First-principles data

Calculations on Ag on Sn's site in rutile SnO2 [P42/mnm] (charge 0, spin 1/2, about C2h symmetry, nucleus: Sn with 6 O at 2.06 to 2.07 Å, 5.73 Å from the atom with the most spin, mean of 4 alike) with r2SCAN on HSE06 geometries (remark: the isotropic part lacks core polarization) yield an a_iso(¹¹⁹Sn) of 10.5 MHz and an anisotropic ¹¹⁹Sn hyperfine coupling constant b (A∥ = a + 2b) of -0.12 MHz.